Calculated properties

rev-vdW-DF2 gives AlHCl$_{2}$ on W(110) a shortest bond from adsorbate Al to surface W of 2.66 Å, a shortest bond from adsorbate Cl to surface W of 2.60 Å, a shortest bond from adsorbate H to surface W of 1.84 Å, a longest Al-Cl bond length within the adsorbate of 2.44 Å and a Al-H bond length within the adsorbate of 1.80 Å.